DFT results

| Formula | Symmetry | Theory | Intraband plasma frequency [eV] | Root-mean-square Fermi velocity [×10⁵ m/s] | ρ0λ product [×10⁻¹⁶ Ω m²] | Smallest principal plasma frequency [eV] | Largest principal plasma frequency [eV] | Best-axis ρλ [×10⁻¹⁶ Ω m²] |
|---|---|---|---|---|---|---|---|---|
| Sc6FeBi2 | P-62m | r²SCAN | 1.73 | 1.99 | 36.0 | 1.68 | 1.82 | 31.6 |